Al substituting for Ni at the (101) twin boundary in MnP-type NiSi, 0.99 solute atoms per nm² by r²SCAN (remark: not checked against measurements; a lower structure may exist) => segregation energy from the same sort of site in bulk NiSi (negative if bound) at the most stable site -1.74 eV
amorphous indium gallium zinc oxide with an atomic ratio of In:Ga:Zn = 4:2:3, O atom (bonded to 3 In and 1 Zn at 2.12 to 2.26 Å), undefected host, quenched structure no. 4 by r²SCAN (remark: such values missed their lab check; a learned potential made the glass) => ¹⁷O NMR quadrupolar coupling parameter C_Q -3.55 MHz, quadrupolar asymmetry parameter η_Q 0.36
gas-phase dissociative electron attachment e⁻ + AcOtBu → CH3C(O)OC(CH3)2 + CH3⁻, parent molecule: tert-butyl acetate by r²SCAN-D4//ωB97X-D3(BJ) (remark: not checked against measurements) => thermochemical threshold at 0 K 3.43 eV
MoOCl4 adsorbed on the Mo(110) surface by detailed balance with unit sticking on optB88-vdW//rev-vdW-DF2 (remark: the same calculation in rev-vdW-DF2 missed its lab check on binding energies; some starts fell apart, so it may be short-lived) => log10 of the desorption rate constant in s⁻¹ at 200 °C -45.6, log10 of the desorption rate constant in s⁻¹ at 300 °C -34.7, log10 of the desorption rate constant in s⁻¹ at 400 °C -27.0
AlMe2Cl adsorbed on 4H-SiC(000-1), with one H on each top C atom, intact molecule, surface coverage 1.02 nm^-2 by RPA+rSE@PBEsol//r²SCAN+rVV10 (remark: not checked against measurements; counts from the monomer, though the vapour can be largely dimers) => adsorption energy (negative if bound) -0.41 eV
beta-AlNi by r²SCAN + Boltzmann transport (remark: this method missed its lab check) => phonon-limited electrical resistivity at 295 K 5.29 uOhm cm, phonon-limited electrical resistivity at 373 K 6.91 uOhm cm, phonon-limited electrical resistivity at 673 K 12.9 uOhm cm
rutile TiO2 [P42/mnm], Ga on Ti's site, charge 0, spin 1/2, about C1 symmetry, nucleus: O with 3 Ti at 1.92 to 2.01 Å, 2.74 Å from the atom with the most spin, mean of 2 alike by PBEsol on HSE06 geometries => isotropic ¹⁷O hyperfine constant A_iso -2.12 MHz, uniaxial hyperfine constant b of the oxygen-17 nucleus (A∥ = a + 2b) -5.18 MHz, electric quadrupole interaction constant eQV_zz/h of O-17 0.99 MHz, site spin magnetisation (Voronoi-cell integration) 0.032 electrons
tetragonal (P42/nmc) phase of Hf0.5Zr0.5O2 doped with Sc on 6.25% of cation sites, with 1.56% of the O sites vacant for charge compensation, Hf15Zr15Sc2O63 SQS supercell, one configuration, matched to the polar phase's (111) plane at +2% biaxial strain, own lowest-energy orientation by PBEsol (remark: the same calculation in r2SCAN+rVV10 missed its lab check; the tetragonal cell is distorted, and is tetragonal only on average) => tr(ε^S)/3 (static, relative) 38.5, static permittivity normal to the film at fixed strain, with its fourfold axis at about 55° to the film's normal 27.2, lowest eigenvalue of the clamped static dielectric tensor 21.2, median principal value of the static relative permittivity tensor, constant strain 33.6, highest principal static k value at fixed strain 60.8
gaseous ZrCl(OMe)3⁺, doublet, cation of: chlorotrimethoxozirconium by ωB97X-D3(BJ) => Zr–Cl separation 2.332 Å, min. Zr-O distance (centre to ligand) 1.868 Å, longest center-to-ligand Zr–O distance 2.214 Å, minimum bond angle θ(Cl–Zr–O) 101 degrees, widest Cl–Zr–O angle 114 degrees, θ_min(O–Zr–O) 106 degrees
gas-phase reaction SiH3OC(CF3)(CHC(CF3)(O)) → SiHOC(CF3)(CHC(CF3)(O)) + H2 by r²SCAN+rVV10//PBE0-D3(BJ) (remark: not checked against measurements; a ground state's spin is unsure) => heat of reaction, ΔH, at 298 K 115.6 kJ mol⁻¹
amorphous SiO2 with a methylated surface, used as a model of SiOCH, having 2.8 Si-CH3 and 1.4 OH per square nanometer, butanal adsorbed, simulation cell cross-section 1.45 nm² by rev-vdW-DF2//r²SCAN+rVV10 (remark: not checked against measurements; one patch of a glass that a learned potential made; the slab may have a lower form) => adsorption energy for molecular (undissociated) adsorption, negative if favourable -0.80 eV
(111)-cut slab of r-phase (R3) HfO2 with 5 cationic layers and vacuum on both sides, indexed on a 5.1 × 5.1 × 5.1 Å cell, in-plane lattice relaxed, with areas as cut, bare, faces named by its polarization as cut by r²SCAN on r²SCAN+rVV10 geometries (remark: not checked against measurements) => ΔE_bulk of the parent phase relative to the m-phase (P21/c) 203.7 meV per cation
the gas-phase reaction Ti(NMe2)3(OtBu) → Ti(NMe2)3 + OtBu by a collision-limit estimate on ωB97M-V//PBE0-D3(BJ) (remark: not checked against measurements; unsure, as CCSD(T) disagrees) => log10 of the upper-bound first-order rate constant (s⁻¹) in the high-pressure limit at 200 °C -28.8, log10 of the upper-bound first-order rate constant (s⁻¹) in the high-pressure limit at 300 °C -20.4, log10 of the upper-bound first-order rate constant (s⁻¹) in the high-pressure limit at 400 °C -14.4
rutile SnO2, Fe substitutional on Sn, RTA at 300 K, q = +1, S = 3/2, n_def = 1×10²⁰ cm⁻³, without phonon–carrier scattering by HSE06 (partly with r²SCAN force constants) + T-matrix and Boltzmann transport (remark: the same calculation in r2SCAN missed its lab check on dopants that give free carriers; the defect's scattering is probably a little low; leaves out scattering by the defect's spin or reorientation; the change in the bonds probably reaches beyond the atoms calculated) => frequency below which phonons carry 50% of the heat 2.6 THz, phonon mean free path at 50% cumulative thermal conductivity 90 nm
Si2H6* dissociation to 2 SiH3* on Ru(0001) pre-covered with 11.8 Si atoms/nm², cell cross-section 1.02 nm^2 by r²SCAN+rVV10//rev-vdW-DF2 (remark: the same calculation in rev-vdW-DF2 missed its lab check on clean surfaces' barriers; the layer has a lower arrangement that the search missed; a lower path, on which other bonds change too, may exist) => barrier height from the adsorbed reactant to the transition state 0.63 eV, transition-state energy referenced to the vapour-phase reactant 0.24 eV
monoclinic ZrO2 [P21/c], As substitutional on Zr by r²SCAN with HSE06 band edges (remark: the host's gap may be too narrow; this method missed its lab check) => (+1/-1) thermodynamic transition level above the valence band edge 2.32 eV, (+1/-1) thermodynamic transition level below the conduction band edge 2.89 eV
diamond cubic Si, substitutional B atom complexed with a substitutional Sb atom, charge 0, atom: Sb with 1 B at 2.31 Å and 3 Si at 2.58 Å, part of the defect by r²SCAN ΔSCF (remark: such values missed their lab check, which had only other elements; one k-point can split like atoms by about 0.3 eV) => Sb 3d binding energy minus that of antimony substituting for silicon in charge state +1 -0.38 eV, initial-state contribution to the Sb 3d core-level shift relative to substitutional Sb on the Si site in charge state +1 -0.40 eV, Sb 3d XPS shift due to final-state effects (referenced to antimony substituting for silicon in the +1 charge state) 0.02 eV
amorphous InGaZnO4 of low density (5.24 g/cm³), O atom (neighbours Zn at 1.96 Å (which has 4 O), Zn at 1.98 Å (4 O), In at 2.19 Å (6 O), In at 2.22 Å (4 O); 2.51 Å from the defect) at an O vacancy (charge 0; the missing O was bonded to 2 In and 1 Zn; nearest metals In at 1.6 Å, In at 1.7 Å, Zn at 2.2 Å, Ga at 3.2 Å and Zn at 3.3 Å), 1 eV broadening, energy scale calibrated to ZnO's measured peak by LAK with a full core hole on r²SCAN geometries (remark: such values missed their lab check; a learned potential made the glass) => photon energy at which the O K-edge absorption cross section first reaches 0.25 Mb 531.66 eV, O K-edge XAS centroid (528–548 eV) 538.29 eV, energy position of peak 1 of 2 in the O K-edge X-ray absorption near-edge structure 533.3 eV, O K-edge absorption peak energy (2nd of 2 peaks) 538.1 eV
substrate-free alpha-Al2O3 film (R-3c corundum) with (11-20) orientation and 6 layers of cations, 2 adsorbed H2O per face per 36 Å² surface unit cell, indices based on a 4.8 × 4.8 × 13.0 Å unit cell by one-shot HSE06 on r²SCAN+rVV10 orbitals and geometries (remark: not checked against measurements; sensitive to the arrangement of H; the k-mesh can miss a band edge) => two-surface average ionization energy (IE) 7.17 eV, average electron affinity (EA) of the top and bottom surfaces 0.84 eV, calculated band gap E_g (counting any surface states) 6.33 eV
Al-doped 3C-SiC (F-43m, 4.5×10²⁰ cm⁻³, 0.926% of C sites substituted), periodically repeated neutral dopants, lattice constants fixed at the undoped r2SCAN values, no SOC by TASK on r²SCAN geometries (remark: not checked against measurements) => total magnetic moment per dopant 1 μ_B, site-projected magnetic moment of Al 0.15 μ_B, magnetic moment on the nearest neighbors of Al 0.20 μ_B
AlH2 adsorbed on the Pt(111) surface by RPBE//rev-vdW-DF2 (remark: the same calculation in rev-vdW-DF2 missed its lab check; a bond is so stretched that an adsorbate may be little more than its pieces) => energy of formation from Al(s) and H2(g) -1.41 eV
Si3Ge:C (P-4m2, [C] = 3.8×10²⁰ cm⁻³, 3.12% of Ge sites), atomically ordered alloy, neutral dopants on a regular lattice, r2SCAN cell of the dopant-free crystal, SOC off by TASK on r²SCAN geometries (remark: not checked against measurements) => ratio of free-carrier concentration in the host bands to dopant concentration 0.00
Al adatom on Al/Cu-terminated θ-CuAl2(101), surface atoms repositioned to the most stable arrangement identified in the cell of the ideal termination by r²SCAN (remark: not checked against measurements; this form of the face wouldn't be stable in equilibrium) => effective energy of formation at 300 °C with respect to the bulk stoichiometric crystal 0.61 eV
the Σ41 (910)[001] symmetric tilt grain boundary in fcc Rh by RPBE (remark: not checked against measurements) => work of separation per unit area 3.12 J m⁻²
polar orthorhombic (Pca21) ZrO2 with Al on 6.25% of the cation sites and Ta on 6.25% of the cation sites, stress-free, one quasi-random Zr28Al2Ta2O64 cell by r²SCAN+rVV10 (remark: not checked against measurements) => mean electronic dielectric constant 5.00
GaN(0001) 2×2 (N adatoms, H-covered), neutral O atom on N's site, periodic surface cell, 1.05 nm² by HSE06-D3(BJ)//r²SCAN+rVV10 (remark: r2SCAN+rVV10 missed its lab check; the polar slab has an unscreened field) => total-energy difference E_2nd layer − E_6th layer -0.78 eV, segregation energy from layer 6 to layer 4, negative if favorable -0.33 eV
aqueous cleavage of the Si-O bond of Si(OH)3-OH by two HF, 3 extra explicit H2O, [preassociated etchant] = 1 M, associative mechanism by ωB97M-V/SMD//B3LYP-D4 (remark: this method missed its lab check; the change with temperature is unreliable) => activation free energy at 80 °C (largest rise from the reactants or any earlier minimum) 66.8 kJ mol⁻¹, log10 of the Eyring rate constant per bond (s⁻¹) at 80 °C and 1 M preassociated etchant 3.0
two-atom system of uncharged V and Nb in free space, lowest-lying electronic state obtained by scalar-relativistic r²SCAN => E(next) − E(lowest) for the electron configurations found at R = 0.35 Å 0.64 eV, E(next) − E(lowest) for the electron configurations found at R = 0.4 Å 0.06 eV, E(next) − E(lowest) for the electron configurations found at R = 0.45 Å 0.65 eV, E(next) − E(lowest) for the electron configurations found at R = 0.5 Å 0.82 eV, E(next) − E(lowest) for the electron configurations found at R = 0.7 Å 0.97 eV, E(next) − E(lowest) for the electron configurations found at R = 0.8 Å 0.79 eV
post-reaction complex for the gas-phase ligand metathesis GeCl4 + Zn(C2H5)2 → GeCl3CH2CH3 + Zn(C2H5)Cl, total electron spin 0 by r²SCAN-D4//ωB97X-D3(BJ) (remark: not checked against measurements) => H_rel (298 K, separated reactants as zero) -152.0 kJ mol⁻¹
amorphous indium gallium zinc oxide with an atomic ratio of In:Ga:Zn = 2:1:1, O atom (neighbours Ga at 1.89 Å (which has 4 O), In at 2.07 Å (4 O), In at 2.30 Å (6 O); 2.07 Å from the defect) at an O vacancy (charge +2; the missing O was bonded to 4 In; nearest metals In at 2.1 Å, In at 2.2 Å, In at 2.6 Å, In at 2.9 Å and In at 3.5 Å) by LAK with a full core hole on r²SCAN geometries (remark: such values missed their lab check; a learned potential made the glass) => change in oxygen K-edge X-ray absorption onset energy from that of the same atom without the defect -0.64 eV, O K-edge absorption centroid shift relative to the same atom without the defect -0.42 eV
HfZrO4 [Pc], vacancy of Hf, polar orthorhombic phase, Hf and Zr in alternate (001) planes, charge -3, spin 1/2, about C1 symmetry, nucleus: Zr with 7 O at 2.03 to 2.31 Å, 4.14 Å from the atom with the most spin by HSE06 (remark: this charge is never the stable one; the isotropic part lacks core polarization) => ⁹¹Zr anisotropic hyperfine coupling constant b (A∥ = a + 2b) -3.26 MHz
gaseous WF3 by PBE0-D3(BJ) => BS-doublet energy relative to the quartet state 32.2 kJ mol⁻¹